* CuAl2-type iron distannide: PBEsol+DMFT (remark: not the ground state) largest lasting moment of a d shell in the paramagnet 1.445 μB, largest instantaneous moment of a d shell 2.149 μB
* MgMn2Cl6 [C2/m]: r2SCAN (remark: not the ground state) theoretical widest gap near the Fermi level 2.908 eV, theoretical gap between filled and empty levels 2.908 eV
* BaClBr [Pnma], Cl_Br^{0} center, 24-atom simulation cell, with respect to the elemental phases: SevenNet-l3i5 (machine-learned potential) defect formation energy -0.4 eV
* BaAl2Te4 [P4/nbm], (101) face, t_film = 10.5 Å: N12 (remark: doubtful: the cells may differ in a second way, such as a distortion that only some of them made, so their differences needn't come from the stated change) theoretical band gap 1.7 eV
* AuIn8Bi2 [C2/m]: PBEsol shortest distance between two atoms 2.762 Å
* NiAgCu2 [R3m]: MACE-MPA-0 (machine-learned potential) (remark: without LO-TO splitting) top optical phonon 251 cm-1
* Mn6SiGe [P4/mmm]: r2SCAN+rVV10 (remark: doubtful: the cells may be in different spin or electronic states, so their differences needn't come from the stated change) density of states within about 0.4 eV of the Fermi level 0.622 states/eV per atom, spin polarisation near the Fermi level 32.09 %, largest spin moment on one atom 3.204 μB, energy of mixing from Mn3Ge and Mn3Si in the Fm-3m structure -9.750 meV/atom
* SrCaNCl [R3m], (11-20) face, t_film = 7.5 Å: revTPSS electron affinity 1.4 eV
* La2Pd2Pt4Ga [C2]: rMS-RPBEl (remark: doubtful: it includes the strain energy of another functional's geometry) energy of formation -0.9 eV/atom
* Sn3Ge4SeTe6 [Cm], Se_Te^{0} center (site 6 of 6), 42-atom simulation cell, with respect to the elemental phases: vdW-DF-cx (remark: doubtful: it includes the strain energy of another functional's geometry) defect formation energy -0.3 eV
* In2BiSbTe4 [P2/m], V_Sb^{0} center, 32-site supercell: r2SCAN mean outward shift of the defect site's first shell of neighbours 0.131 Å, largest shift of a host atom 0.191 Å
* yttrium scandate [R-3], (10-11) face, t_film = 9.1 Å: r2SCAN+D3(BJ)-ATM electron affinity 1.2 eV
* TaMoSe4 [Pmma], two-dimensional structure, N = 2 layers: HISS work function 5.8 eV
* zinc oxide [R3m], (11-20) face, t_film = 6.4 Å: HISS ionization energy 7.5 eV; vs experiment: ZnO (P63mc): ionisation energy 7.3 eV (n-type, photoelectric emission)
* CaTiIrGa [F-43m]: HSE06 bulk modulus 137 GPa
* cesium hexafluoroiodate(V) [R-3], (11-20) face, t_film = 12.2 Å: AM05 theoretical band gap 3.9 eV
* CoPt4Ni4 [I4/mmm]: PBEsol volume 13 Å³/atom
* Ag12GaSn3 [P4/mmm]: r2SCAN+SOC density of states within about 0.4 eV of the Fermi level 0.293 states/eV per atom
* CsK2CdF5 [Immm]: PBEsol (remark: without LO-TO splitting) top optical phonon 443 cm-1
* Rb2LiRhBr6 [P-3m1], (10-10) face, t_film = 6.3 Å: TM ionization energy 5.3 eV
* Ag2In2STeSe2 [C2]: PBEsol transverse speed of sound in a polycrystal 1.604 km/s, elastic Debye temperature 178.1 K
* HfTiPd4Al2 [P-6m2]: vdW-DF3-opt1 theoretical band gap 0.0 eV
* ZrTeSe4 [C2/m], two-dimensional structure, number of layers: 1: r2SCAN+D3(BJ) hole mass (harmonic mean over directions) 0.279 m_e
* RbFeSe2 [C2/c], V_Fe^{0} center, 32-site supercell: LDA net spin moment of the cell 2.002 μB, largest spin moment on one atom 3.198 μB
* GaAl2PSb2 [Cm], S substituting for P, 1 in 6: HSE06 theoretical widest gap near the Fermi level 1.175 eV, theoretical gap between filled and empty levels 0.000 eV
* In4TeS3 [Fmm2]: LDA volume 25 Å³/atom
* VSiTe [P4/nmm], two-dimensional structure, number of layers: 1: LDA theoretical band gap 0.0 eV
* Pd3Sn [I4/mmm], (100) surface, 8.1 Å film: r2SCAN surface energy 1.4 J/m2
* LiAg2SbSe4 [I-4], Cd_Ag center (site 2 of 2), 1/8 substitution: PBEsol0 net spin moment of the cell 1 μB, largest spin moment on one atom 0.049 μB
* Cs2KNa3I6 [Cm]: MACE-MPA-0 (machine-learned potential) energy of formation -1.5 eV/atom
* Ti5TaCo4 [P4/mmm]: PBEsol (remark: without LO-TO splitting) top optical phonon 308 cm-1
* InGa4PAs4 [R3m], (11-20) face, t_film = 8.1 Å: PBEsol electron affinity 4.0 eV